Task: estimate the r2SCAN result for an O atom (bonded to 3 In; to 4 In without the defect; 3.21 Å from the defect) at an O vacancy (charge 0; the missing O was bonded to 2 In and 2 Zn; nearest metals In at 1.6 Å, In at 1.9 Å, Zn at 2.4 Å, Zn at 3.1 Å and Ga at 3.6 Å) in amorphous InGaZnO4 of low density (5.53 g/cm³) (remark: not checked against measurements; a learned potential made the glass; with the core hole its sign may differ).
Answer: initial-state chemical shift of the O 1s binding energy from its mean in the defect-free film -0.59 eV and O 1s binding energy shift in the initial-state approximation, relative to the same atom without the defect -0.14 eV